- second activated complex formed when an aqueous HF$_2$⁻ ion cleaves the aluminum–nitrogen bond of the AlN model compound Al(OH)$_2$(H$_2$O)-NHAl(OH)$_2$(H$_2$O), 3 further explicit waters, etchant at 1 mol/L, a path on which the metal first binds the new group; at this point: Al-F forms: ωB97M-V/SMD//B3LYP-D4 Wiberg bond order between the central Al and the leaving N 0.47, IAO partial charge of the central Al 1.57 e, charge of the departing N atom in the intrinsic atomic orbital basis -1.06 e, Wiberg bond index (WBI) for the incipient Al–F bond 0.10